PET-MAD-S 1.6 (machine-learned potential) predicts that InGa4As2Sb3 (R3m) has a lowest ω_opt(Γ) (< 0 if imaginary) of 35.49 cm^-1. PET-OMat-S (machine-learned potential) gives MgLaPd2Zn (I-4m2) a lowest ω_opt(Γ) (< 0 if imaginary) of 79.47 cm^-1. DFT (PBEsol) gives YZrBi (I4/mmm) a lowest ω_opt(Γ) (< 0 if imaginary) of 62.96 cm^-1. rVV10 predicts that La2SeF2Cl2 (R-3m) has a lowest ω_opt(Γ) (< 0 if imaginary) of 54.69 cm^-1. MACE-MPA-0 (machine-learned potential) predicts that BaSbAsO₆ (P312) has a lowest ω_opt(Γ) (< 0 if imaginary) of 88.46 cm^-1. PET-MAD-S 1.6+D3(BJ) (machine-learned potential) gives ordered Ba₀.₂₅Sr₀.₇₅S (P4/mmm) a lowest ω_opt(Γ) (< 0 if imaginary) of 56.14 cm^-1. DFT (PBEsol) gives ZrIrPtZn (I-4m2) a lowest ω_opt(Γ) (< 0 if imaginary) of 123.1 cm^-1. MACE-MPA-0+D3(BJ) (machine-learned potential) predicts that LuHOSe (P2₁/m) has a lowest ω_opt(Γ) (< 0 if imaginary) of 65.52 cm^-1. r2SCAN meta-GGA gives InGeTe₃ (P2₁/m) a lowest ω_opt(Γ) (< 0 if imaginary) of 16.47 cm^-1. DFT (PBEsol) predicts that Ag9Cu (C2/m) has a lowest ω_opt(Γ) (< 0 if imaginary) of 60.99 cm^-1. SevenNet-l3i5 (machine-learned potential) gives Hf6GaBi2 (P-62m) (remark: doubtful: it relaxed to a cell whose proportions differ from the given one's by over 8%) a lowest ω_opt(Γ) (< 0 if imaginary) of 50.86 cm^-1. SevenNet-0 (machine-learned potential) gives V2IrC (R3m) a lowest ω_opt(Γ) (< 0 if imaginary) of 71.71 cm^-1.